{"compound": "CaScMg2", "space_group": "No. 123", "method": "DFT (r2SCAN)", "lightness (L*)": 78, "CIELAB a* (+ red, − green)": -3, "CIELAB b* (+ yellow, − blue)": -1, "colour coordinate C* (CIELAB)": 3}
{"compound": "MnP-type ZrTe", "space_group": "Pnma", "method": "DFT (r2SCAN)", "ε″ (interband, 3 eV)": 13, "ε″ (interband, 5 eV)": 11}
{"compound": "Sr3Ca4Sn3N2", "space_group": "No. 65", "method": "DFT (r2SCAN)", "D(EF) [per eV per atom]": 0.16}
{"compound": "Cd2Ge7O16", "space_group": "No. 117", "method": "DFT (r2SCAN)", "mn* parallel to the (001) plane [m₀]": 0.30, "electron effective mass along the c axis [m₀]": 0.32}